Computed values

K2As2SnS6 (P-3), neutral K vacancy (V(K)), 33-atom cell, from the pure elements by LDA (remark: doubtful: it includes the strain energy of another functional's geometry) => formation enthalpy 3.51 eV
Re2N (P63/mmc), neutral interstitial B (B(i)), 24-atom cell by PBEsol => maximum atomic displacement in the host lattice 0.155 angstrom
MgKSb (P63mc), (10-10)-oriented surface, 8.3 Å film by PBE+D3(BJ) => ionisation energy 2.63 eV
WSiC2 (R3m) by WC => density of states N(E) averaged over approximately E_F ± 0.2 eV 0.389 states/eV per atom, mean Fermi speed 3.459 10⁵ m/s